CaO$_4$Rb$_2$Th (space group P2/m) by DFT-r2SCAN => average Bader volume per Rb atom 24.3 Å³, average Bader volume per Ca atom 12.5 Å³, average Bader volume per Th atom 18.6 Å³, average Bader volume per O atom 17.0 Å³